First-principles data

F-modified MgO(100) (O → 2 F, 2.8 per nm²), initially bare, recoil ejection of MgF from the surface, kick along the outward normal to the group MgF as a whole with ligands that it shared with its neighbours, which has 3 Mg-F and 1 F-Mg bonds to the surface and whose Mg is outermost, 1.41 nm² cell at 0 K, one trajectory after a recoil of 15.66 eV by r2SCAN molecular dynamics => normal kinetic energy of MgF at 55.77 fs 4.20 eV, normal kinetic energy of MgF at 68.11 fs 2.98 eV, normal kinetic energy of MgF at 83.94 fs 2.00 eV, normal kinetic energy of MgF at 100.04 fs 1.58 eV